Calculated properties

crystal; case; functional; remark; result
beta-Si3N4; complex of the N vacancy and O replacing N (VN–ON), charge 0, on the N site with 3 Si at 1.73 Å and the N site with 3 Si at 1.73 to 1.74 Å, atom: N with 3 Si at 1.71 to 1.72 Å, 3.1 Å from the defect; r2SCAN; the vacancy's electrons may be shared out unevenly; "ground-state q_Bader(N) -2.33 e; Bader charge difference Δq of N (defective minus pristine crystal) -0.02 e"
non-crystalline SiO2 carrying 4.1 Si-CH3 terminations per nm² of surface; "N atom (in a molecule with no bond to the surface; bonded to 2 C) of intact adsorbed 1,2,4-triazole, 0.69 nm⁻² coverage"; r²SCAN on r²SCAN+rVV10 geometries; one small patch, and a learned potential made the glass; "Bader atomic charge q(N) in the electronic ground state -1.28 e; Bader charge of N with the core hole (hole charge included) -1.13 e; ΔN_Bader of the adsorbate (core-hole state minus ground state, overestimates charge transfer) 0.10"
AlN; Sn replacing Al (SnAl), charge -1, atom: N with 3 Al at 1.84 to 1.87 Å and 1 Sn at 2.16 Å, 2.2 Å from the defect; r2SCAN; -; "ground-state q_Bader(N) -2.20 e; Bader charge difference Δq of N (defective minus pristine crystal) 0.20 e"